Within PET-OMat-S (machine-learned potential), HfSi3O8 [P2] (+1.5% biaxial strain in the (001) plane, other dimensions held) is found to have an energy relative to the unstrained cell of 7.303 meV/atom and a mean in-plane stress, positive in tension of 8.428 GPa.
Al₂TeSe [#186] was studied in r2SCAN+D3(BJ), where its elastic constant C13 equals 8.18 GPa, its elastic constant C33 equals 31.06 GPa, its elastic constant C44 equals 7.43 GPa and its Poisson's ratio (Hill average) equals 0.248.